First-principles data

Calculations on a (011) slab of orthorhombic LaTbNi2Si4 in Amm2 with RPBE yield a RPBE E_ads(N2, molecular) of -0.34 eV.

Calculations on a (010) slab of orthorhombic CePtGa2 in Cmcm with RPBE yield a RPBE E_ads(N2, molecular) of -0.20 eV.

With RPBE, we obtain for a (001) slab of tetragonal ThRhSbN in P4/nmm a RPBE E_ads(N2, molecular) of -0.26 eV.

With RPBE, we obtain for the (001) surface of ThScSb in I4/mmm a RPBE E_ads(N2, molecular) of -1.05 eV.

With RPBE, we obtain for a (010) slab of monoclinic TiMoRu2As2 in P2_1/m a RPBE E_ads(N2, molecular) of -1.45 eV.

With RPBE, we obtain for a (210) slab of orthorhombic ZrPdP in Pnma a RPBE E_ads(N2, molecular) of -0.33 eV.